DFT results

Task: estimate the GGA-PBEsol result for Ca3InO [P63/mmc, #194] (remark: without LO-TO splitting).
Answer: highest Γ-point phonon frequency 466 cm-1

Q: What does PET-MAD-S 1.6 (machine-learned potential) give for SrMg2SnSi [I4mm, #107] (remark: without LO-TO splitting)?
A: The highest Γ-point phonon frequency is 307 cm-1.

Q: What does GGA-PBEsol give for Fe2Al [I4/mmm, #139] (remark: doubtful: it relaxed to a cell whose proportions differ from the given one's by over 8%; without LO-TO splitting)?
A: The highest Γ-point phonon frequency is 345 cm-1.

Q: What does PET-OMat-S (machine-learned potential) give for Nb3Mo2Ru [Cmmm, #65] (remark: without LO-TO splitting)?
A: The highest Γ-point phonon frequency is 262 cm-1.

Task: estimate the PET-OMat-S (machine-learned potential) result for Hf2AlN MAX phase [P63/mmc, #194] (remark: without LO-TO splitting).
Answer: highest Γ-point phonon frequency 526 cm-1

Q: What does GGA-PBEsol give for Pt6Ni2Al [C2/m] (remark: without LO-TO splitting)?
A: The highest Γ-point phonon frequency is 335 cm-1.

Q: What does GGA-PBEsol give for Zr4NbZn5 [P4/mmm, #123] (remark: without LO-TO splitting)?
A: The highest Γ-point phonon frequency is 215 cm-1.

Q: What does rVV10 give for YInI6 [C2, #5] (remark: without LO-TO splitting)?
A: The highest Γ-point phonon frequency is 172 cm-1.

Q: What does GGA-PBEsol give for AgGa2AsSe2 [I-4m2, #119] (remark: without LO-TO splitting)?
A: The highest Γ-point phonon frequency is 265 cm-1.

Q: What does GGA-PBEsol give for Mn2AlO6 [P-31m, #162] (remark: without LO-TO splitting)?
A: The highest Γ-point phonon frequency is 720 cm-1.

Task: estimate the GGA-PBEsol result for La3Co2Si2N3 [I4/mmm] (remark: without LO-TO splitting).
Answer: highest Γ-point phonon frequency 762 cm-1

Task: estimate the GGA-PBEsol result for SrZnGa2Sn [Imm2, #44] (remark: without LO-TO splitting).
Answer: highest Γ-point phonon frequency 229 cm-1